Within HSE, the (010) surface of VO2 (space group Cmcm) (10.4 Å film) is found to have an electron affinity of 3.20 eV.